Q: What does r²SCAN give for tetragonal (P42/nmc) ZrO₂ doped with 6.25 at.% Si (cation basis) (epitaxial constraint: polar phase (111), biaxial strain +2%, orientation of lowest energy for this phase, 1 SQS, Zr₃₀Si₂O₆₄) (remark: the same calculation in r2SCAN+rVV10 missed its lab check; the tetragonal cell is distorted, and is tetragonal only on average)?
A: The ⟨ε^S⟩, static relative permittivity is 30.0, the static κ normal to the film at fixed strain, fourfold axis about 55° off the film normal is 25.7, the lowest principal low-frequency permittivity at constant strain, electronic plus ionic is 21.7, the second-largest principal static permittivity at constant strain is 29.1 and the largest principal static relative permittivity ε^S is 39.2.